Computed values

We ran GGA-PBEsol on monoclinic potassium indium iodide (K3In2I5) (C2/m, monoclinic) and found that its average distance from K to its 6 nearest neighbors is 3.488 Å.
We ran HSE on monoclinic Cs2Rb3KAt6 (Cm, monoclinic) and found that its average distance from K to its 6 nearest neighbors is 3.731 Å and its average distance from Rb to its 6 nearest neighbors is 3.817 Å.
When monoclinic potassium calcium lead oxide (K2CaPbO4) (P2/m, monoclinic) is calculated with r²SCAN, the average distance from K to its 6 nearest neighbors is 2.745 Å.
We ran r²SCAN on orthorhombic Cs3KH3Br (Pmmm, orthorhombic) and found that its average distance from K to its 6 nearest neighbors is 3.155 Å.
We ran HSE on orthorhombic Cs2K3ClI4 (Immm, orthorhombic) and found that its average distance from K to its 6 nearest neighbors is 3.632 Å.
We ran r²SCAN on monoclinic rubidium potassium fluoride (RbK4F5) (C2/m, monoclinic) and found that its average distance from K to its 6 nearest neighbors is 2.674 Å.
When monoclinic Cs4KNaAt6 (C2/m, monoclinic) is calculated with HSE, the average distance from K to its 6 nearest neighbors is 3.691 Å and the average distance from Na to its 6 nearest neighbors is 3.528 Å.
When K2LiF3 (C2/c) is calculated with HSE, the average distance from K to its 6 nearest neighbors is 2.659 Å and the average distance from Li to its 6 nearest neighbors is 2.360 Å.